Calculated properties

When orthorhombic intermetallic PrCuSn2 (space group Cmcm, No. 63) is calculated with DFT (r2SCAN), the imaginary part of the dielectric constant due to interband transitions at 3 eV is 14 and the imaginary part of the dielectric constant due to interband transitions at 5 eV is 8.5.

When orthorhombic HfZr2PdCu2Al3 (space group Amm2, No. 38) is calculated with DFT (r2SCAN), the imaginary part of the dielectric constant due to interband transitions at 3 eV is 13 and the imaginary part of the dielectric constant due to interband transitions at 5 eV is 9.1.